Computed values

Formula  Symmetry  System  Functional  Result  lab value
hexagonal NbWS₂Se₂  #187  point defect Br(S), 1 out of 8  rev-vdW-DF2  mean density of states in a window of roughly ±0.4 eV centred on E_F 0.468 states/eV per atom  -
trigonal PtSeTe  #156  point defect Te(Pt)⁰, calculated in a cell of 27 atoms  DFT-PBE  mean density of states in a window of roughly ±0.4 eV centred on E_F 0.383 states/eV per atom  -
cubic ZrNi₂  #227  -  DFT-PBEsol  mean density of states in a window of roughly ±0.4 eV centred on E_F 1.019 states/eV per atom  -
monoclinic ordered Ta₀.₅Nb₀.₅WSe₁.₅S₂.₅  #6  -  rev-vdW-DF2  mean density of states in a window of roughly ±0.4 eV centred on E_F 0.350 states/eV per atom  -
tetragonal LiAg  #141  -  revPBE  mean density of states in a window of roughly ±0.4 eV centred on E_F 0.305 states/eV per atom  -
cubic NaTh₃  #221  point defect Y(Na), 1 out of 8  DFT-PBEsol  mean density of states in a window of roughly ±0.4 eV centred on E_F 1.473 states/eV per atom  -
TaNb4N5  Amm2  C substituting for N (site 3 of 5), 10% C  LAK  mean density of states in a window of roughly ±0.4 eV centred on E_F 0.255 states/eV per atom  -
trigonal TaMoS₂Se₂  #156  point defect I(S) (next to 3 Ta), 1 out of 8  DFT (LDA)  mean density of states in a window of roughly ±0.4 eV centred on E_F 0.264 states/eV per atom  -
Ta2SiGe  Imm2  Bi substituting for Si, 1 in 8  DFT-r2SCAN  mean density of states in a window of roughly ±0.4 eV centred on E_F 0.398 states/eV per atom  -
trigonal Nb₂C  #164  point defect N(C), 11.1% N-doped  DFT-PBE  mean density of states in a window of roughly ±0.4 eV centred on E_F 0.459 states/eV per atom  -
NiFe  Fmmm  -  DFT-r2SCAN  mean density of states in a window of roughly ±0.4 eV centred on E_F 0.723 states/eV per atom; spin polarization P close to the Fermi level -62.74 %; largest atomic spin magnetic moment 2.927 Bohr magnetons  Fe0.5Ni0.5 (alloy, Fm-3m): ordered moment = 2.6 μB (for Fe, neutron diffraction and magnetometry)
Al3Ag  Pm-3m  -  WC  mean density of states in a window of roughly ±0.4 eV centred on E_F 0.394 states/eV per atom  -